Within DD-PBE0 on HSE06 geometries, a missing oxygen atom neighboring a zirconium substitutional on hafnium in baddeleyite-type hafnia (-1 charge state, spin-1/2, at the O site with 4 Hf neighbors at an average distance of 2.20 Å, near-C1 symmetry) is found to have a spin population summed over all Hf atoms of 0.32 electrons, a spin population summed over all O atoms of 0.28 electrons and a spin population summed over all Zr atoms of 0.41 electrons.